First-principles data

Q: What does r2SCAN meta-GGA give for the W-Ru-Os compound WRuOs [Cmcm, No. 63]?
A: The TDDFT reflectance at 58.4 nm is 40.7 %, the TDDFT reflectance at 30.4 nm is 0.70 %, the 1/α at 58.4 nm (TDDFT) is 4.0 nm and the 1/α at 30.4 nm (TDDFT) is 16.8 nm.

Task: estimate the r2SCAN meta-GGA result for LiAlSiS4 [I-4].
Answer: TDDFT reflectance at 58.4 nm 9 %, TDDFT reflectance at 30.4 nm 0.20 %, 1/α at 58.4 nm (TDDFT) 21.8 nm and 1/α at 30.4 nm (TDDFT) 382.9 nm